r2SCAN+rVV10//rev-vdW-DF2 predicts that NH₃* decomposition to NH₂* and H* on the (110) face of molybdenum carrying 1.7 acetylacetonate groups per square nanometer (1.75 nm² cell, acac: acetylacetonate) (remark: not checked against measurements; the search may have missed a lower arrangement of the layer) has a reaction energy (each species adsorbed separately) of -1.07 eV.
HISS gives a silicon-on-hafnium substitution complexed with an oxygen-site vacancy (Si_Hf–V_O) in monoclinic HfO₂ (O site, CN = 3 (Hf), d_avg = 2.08 Å, M = 1 μB (q = -1), 0 μB (q = -2)) (remark: this method missed its lab check) a transition level above valence band (-1/-2) of 6.00 eV and a transition level below conduction band (-1/-2) of 0.58 eV.
harmonic transition-state theory on rev-vdW-DF2 gives N₂H₄* decomposition to NH₂NH* + H* over Ir(111) in the presence of coadsorbed ethylcyclopentadienyl (EtCp) at 1.9 nm⁻² (surface cell area 1.61 nm²) (remark: this method missed its lab check on clean surfaces' barriers) a log10 of the forward rate constant in s⁻¹ (200 °C) of 5.7, a log10 of the forward rate constant in s⁻¹ (300 °C) of 6.8, a log10 of the forward rate constant in s⁻¹ (400 °C) of 7.5 and a log10 of the backward rate constant in s⁻¹ (300 °C, per site at unit coverages) of 6.3.
DD-PBE0 on HSE06 geometries gives a germanium-on-aluminum substitution complexed with an oxygen-on-nitrogen substitution (Ge_Al–O_N) in wurtzite AlN (charge +1, spin 1/2, about Cs symmetry, nucleus: Ge with 3 N at 1.89 to 1.90 Å, part of the defect and with the most spin) (remark: this charge is never the stable one; the isotropic part lacks core polarization) an isotropic ⁷³Ge hyperfine coupling a of -557 MHz and an axial ⁷³Ge hyperfine coupling b (A∥ = a + 2b) of -21.6 MHz.
harmonic transition-state theory on optB88-vdW//rev-vdW-DF2 gives the surface reaction Al(N(CH₃)₂)(C5H5)(ad) → Al(N(CH₃)₂)(ad) + C5H5(ad) on Al-terminated Ni₂Al₃ (101̄1) (remark: the same calculation in rev-vdW-DF2 missed its lab check on barriers) a log10 of the forward rate constant in s⁻¹ (200 °C) of 6.3, a log10 of the forward rate constant in s⁻¹ (300 °C) of 7.6, a log10 of the forward rate constant in s⁻¹ (400 °C) of 8.5 and a log10 of the backward rate constant in s⁻¹ (300 °C, per site at unit coverages) of 5.4.
r2SCAN gives an O atom (bonded to 3 In and 1 Zn; 3.72 Å from the defect) at interstitial H (charge +1; as a hydroxyl; nearest metals In at 2.4 Å, Zn at 2.6 Å, In at 2.6 Å, In at 2.9 Å and Ga at 3.0 Å) in amorphous multicomponent oxide with In, Ga and Zn cations in a mole ratio of 3:1:1 (remark: such values missed their lab check; a learned potential made the glass) a quadrupole coupling C_Q of ¹⁷O of -1.80 MHz and a field-gradient asymmetry η of 0.83.
r2SCAN gives an O atom (bonded to 2 In and 2 Zn; 2.92 Å from the defect) at an O vacancy (charge +2; the missing O was bonded to 1 In, 2 Ga and 1 Zn; nearest metals In at 2.1 Å, Zn at 2.3 Å, Ga at 2.4 Å, Ga at 2.4 Å and In at 2.8 Å) in amorphous multicomponent oxide with In, Ga and Zn cations in a mole ratio of 1:3:2 (remark: not checked against measurements; a learned potential made the glass; without the cell's charged background, about 0.2 eV higher per unit of positive charge; with the core hole its sign may differ) an initial-state O 1s binding-energy shift (relative to its element's mean in the defect-free film) of -0.23 eV and an initial-state O 1s binding-energy shift (relative to the same atom without the defect) of 0.29 eV.
RPBE-D3//r2SCAN+rVV10 gives ZrCl₄(ads) on freestanding ML-MoSe₂ (intact molecule, surface coverage 0.66 nm^-2) (remark: not checked against measurements) an adsorption energy (negative if bound) of -0.52 eV.
r2SCAN predicts that an O atom (bonded to 1 Ga and 2 Zn; 3.26 Å from the defect) at an O vacancy with one H 2.5 Å away (charge -1; as H on metal; the missing O was bonded to 1 Ga and 3 Zn; the metals nearest to the vacant site are Ga at 1.6 Å, Zn at 1.6 Å, Zn at 1.7 Å, Zn at 2.5 Å and Ga at 3.2 Å) in amorphous GaZnO_x (Ga/Zn = 1/5) (remark: not checked against measurements; a learned potential made the glass; metals trap two of the electrons, and in HSE06 such forms are almost never as stable as charge +1; without the cell's charged background, about 0.2 eV higher per unit of positive charge; with the core hole its sign may differ) has an initial-state O 1s binding-energy shift (relative to its element's mean in the defect-free film) of 0.01 eV and an initial-state O 1s binding-energy shift (relative to the same atom without the defect) of 0.08 eV.
HISS predicts that a silicon dangling bond back-bonded to three silicon atoms near the interface of HfSiO₄ with Si(001) (0.5 Å into the Si from interface 2, the lower (001) face of Si against HfSiO4, total charge 0, reaction: Si-H + H2O → Si-OH + H2) (remark: one path at one site in one model; an end point may not be fully relaxed; not checked against measurements) has a forward barrier of 1.44 eV, a reverse barrier of 1.86 eV and a reaction energy (final less initial state) of -0.42 eV.
DD-r2SCAN predicts that a gold-on-titanium substitution (Au_Ti) in rutile TiO₂ [P4₂/mnm] (total magnetization 1 μB (charge 0) and 0 μB (charge -1), defect in a metastable atomic configuration at charges 0 and -1) (remark: one charge is never the lowest (negative U); depends on the cell's size; the host also self-traps holes; a lower state was found; such barriers missed their lab check, and real ones can be far lower) has a classical capture barrier from the configuration-coordinate curves (hole capture at charge -1) of 0.08 eV and a Marcus capture barrier (hole capture at charge -1) of 0.06 eV.
RPBE gives BAs [F4̄3m] (under (001)[110] shear, all other stress components relaxed) a true shear stress (at 1.4% shear strain) of 1.98 GPa, a true shear stress (at 3.5% shear strain) of 4.91 GPa, a true shear stress (at 7% shear strain) of 9.69 GPa, a true shear stress (at 10.5% shear strain) of 14.2 GPa, a true shear stress (at 14% shear strain) of 18.2 GPa and a true shear stress (at 17.5% shear strain) of 21.7 GPa.
rev-vdW-DF2 predicts that CO on F-precovered Ru(0001) (11.8 F/nm²) (surface cell area 1.02 nm²) has a shortest bond from adsorbate C to surface Ru of 1.97 Å and a C-O bond length within the adsorbate of 1.14 Å.
binary-encounter-Bethe (BEB) theory on G0W0 levels//ωB97X-D3(BJ) predicts that gaseous AlCl (name: aluminium monochloride) (remark: this method missed its lab check) has a peak total electron-impact ionization cross section of 7.20 Å².
HSE06 gives a Si dangling bond (backed by three Si, a model of the Pb1 centre) near the interface of Si₄O₅N₂ layer on Si(001) (1.0 Å into the Si from interface 2, total charge +1, reaction: Si-H → H in one of that atom's back bonds) (remark: one path at one site in one model; the bonds that change differ from those named; this method missed its lab check) a reverse barrier of 0.44 eV.
HSE06 gives a rhodium-on-indium substitution (Rh_In) in In₃AlAs₄ [P4̄3m] (ordered phase of the alloy) a distance from the Rh atom to its nearest neighbour, As (charge -1) of 2.46 Å and a displacement of the Rh atom from the lattice site (charge -1) of 0.00 Å.